Calculated properties

α-Ge, substitutional Ru atom, in the growth regime where the defect forms most readily
functional: r2SCAN with HSE06 band edges
remark: further charges may be stable
E_f(q = 0, EF = E_VBM): 1.93 eV
E_f(q = -1, EF = E_VBM): 2.46 eV
E_f(q = -2, EF = E_VBM): 3.26 eV
E_f(q = -3, EF = E_VBM): 4.96 eV

KCuZrSe3 (#63), (0 1 0) facet, outermost layer a half layer of K, subsurface 2 Se
functional: DFT (r2SCAN)
direction-averaged surface stress (tensile positive): -0.1 N/m

ordered CdSnSb1.5As0.5 (#5), (1 0 0) facet, outermost layer 2 Sb, subsurface CdSn and, on the other side, outermost layer CdSn, subsurface SbAs
functional: r2SCAN+rVV10
average surface energy of the two slab faces: 0.70 J/m²
mean direction-averaged surface stress (tensile positive): 0.7 N/m

Mg3VCl8 (#166)
functional: r2SCAN+U+rVV10
shortest Mg–Cl bond length: 2.50 Å
shortest V–Cl bond length: 2.50 Å

SrLaO2(O2) (#8), (1 1 0) facet, outermost layer Sr, subsurface O and, on the other side, outermost layer O, subsurface O and La
functional: DFT (r2SCAN)
average surface energy of the two slab faces: 0.86 J/m²
mean direction-averaged surface stress (tensile positive): 0.0 N/m

BaSr3Ir (#4)
functional: r2SCAN+rVV10
total DOS at the Fermi energy calculated with SOC: 0.62 per eV per atom

BiMg2VO6 (#62), (3 0 1) facet, outermost layer a half layer of O, subsurface a half layer of O and Mg
functional: DFT (r2SCAN)
outward shift δz of outer O atoms with respect to mid-slab: -0.34 Å

H-type La2Si2O7, Al on the Si site, 2i, frac. coords. 0.16 0.19 0.41, growth conditions minimizing the defect's E_form
functional: r2SCAN with HSE06 band edges
defect formation energy at mid-gap: -0.32 eV